First-principles data

Task: estimate the r2SCAN meta-GGA result for Sr3CaMg2Se6 (C2, monoclinic).
Answer: E_f -1.99 eV atom⁻¹

Task: estimate the r2SCAN meta-GGA result for Mo2InGaO8 (Imm2).
Answer: E_f -1.96 eV atom⁻¹

Task: estimate the r2SCAN meta-GGA result for Ba2ZrPtO6 (Fm-3m, cubic).
Answer: E_f -2.69 eV atom⁻¹

Task: estimate the DFT-LDA result for ordered Fe3Sn0.5Ge0.5 (P4/mmm, tetragonal).
Answer: E_f -0.01 eV atom⁻¹

Q: What does DFT (PBEsol) give for CdZnGaAl2 (I4mm, tetragonal)?
A: The E_f is 0.08 eV atom⁻¹.

Task: estimate the SevenNet-l3i5 (machine-learned potential) result for elpasolite Cs2NaLuF6.
Answer: E_f -3.42 eV atom⁻¹

Task: estimate the r2SCAN meta-GGA result for Li2HgCl3I (P1, triclinic).
Answer: E_f -1.39 eV atom⁻¹

Task: estimate the r2SCAN meta-GGA result for Sr2CuO2Cl (R-3m, rhombohedral).
Answer: E_f -2.39 eV atom⁻¹